- TiSiC₂ [Pmc2₁, #26], (110) surface, 11.4 Å film: SCAN electron affinity 3.43 eV
- In₃SbS₆ [P2₁/m, #11], (010) surface, 5.8 Å film: PBEsol electron affinity 4.98 eV